Simulation summary

With PBEsol on HSE06 geometries, we obtain for Rh<sub>Ga</sub> in ZnGaInO<sub>4</sub> (space group P2/m) (Ga and Zn ordered in rows, charge -1, spin 1/2, about Cs symmetry, nucleus: Ga with 5 O at 1.92 to 1.98 Å, 3.1 Å from the atom with the most spin) a C<sub>Q</sub>(⁶⁹Ga) of -13.1 MHz and a Voronoi spin population of the atom of 0.000 electrons.